* Sr4V3O10 (I4/mmm), +0.5% biaxial strain in the (001) plane: PBE net magnetic moment μ 0.0 μB/atom
* Li2MgSi2O6 (R-3), at 3 GPa: PBE+D3 electron effective mass 0.46 mₑ
* Rb2O6BrCl (Cm): PBE0@PBE theoretical bandgap 6.2 eV
* Li2NbSe2 (P-4m2): r2SCAN electronic density of states near the Fermi level (within about 0.2 eV) 0.685 states/eV per atom
* L12 Pd3Fe (Pm-3m): RPBE net magnetic moment μ 1.1 μB/atom [expt.: saturation moment per atom 1 μB (Cu3Au type, approximate value)]
* TiMoSe4 (P-6m2), +1.5% uniaxial strain along [0001]: PBE+D3(BJ) electronic density of states near the Fermi level (within about 0.2 eV) 0.219 states/eV per atom, total energy per atom referenced to zero strain 0.650 meV/atom, uniaxial stress (tension positive) 0.717 GPa
* BaCaC2O6 (R-3m): PBEsol density ρ 3.561 g/cm³, nearest-neighbor distance averaged over all atoms 1.560 Å, lattice parameter a 5.208 Å, unit cell dimension c 17.71 Å, mean Ca-site bond distance (CN = 6) 2.280 Å [expt.: BaCaC2O6 (alstonite): density 3.67 g/cm³ (single crystal)]
* TiV2NbO8 (Cmm2): PBEsol (remark: doubtful: it includes the strain energy of another functional's geometry) formation energy per atom -2.6 eV/atom
* Pt2TaSi (Pmc2_1), +0.75% uniaxial strain along [001]: PBE electronic density of states near the Fermi level (within about 0.2 eV) 0.498 states/eV per atom, total energy per atom referenced to zero strain 0.350 meV/atom, uniaxial stress (tension positive) 0.769 GPa
* SnSSe (P-6m2): PBE electronic density of states near the Fermi level (within about 0.2 eV) 0.425 states/eV per atom
* Pd3Ga2Sb2 (C2/m): PBE density ρ 8.226 g/cm³, nearest-neighbor distance averaged over all atoms 2.570 Å, lattice parameter a 13.00 Å, unit-cell edge length b 3.994 Å, unit cell dimension c 6.199 Å, angle β between the conventional lattice vectors a and c 118.2 degrees
* MgZnO2 (I41/amd): optB88-vdW cell volume per atom 10 Å^3/atom
* Ta2NbN3 (P-6), -1.2% biaxial strain in the (0001) plane: PBE cell volume per atom 11 Å^3/atom
* Pb3P2O8 (C2): r2SCAN (remark: doubtful: it includes the strain energy of another functional's geometry) formation energy per atom -2.1 eV/atom [expt.: Pb3P2O8 (C2/c): formation enthalpy -620.3 kcal/mol (single crystal, 298 K)]
* In4GaSb3As2 (Imm2): r²SCANh theoretical smallest valence-to-conduction band gap at the same k-point 0.422 eV
* HfGeO4 (Cmmm): PBE direction-averaged hole mass mh (harmonic mean) 1.724 mₑ, shear modulus (VRH average) 110.2 GPa, polycrystalline Young's modulus (Hill) 281.0 GPa, Poisson's ratio (Hill) 0.274, vL (polycrystal) 6.768 km/s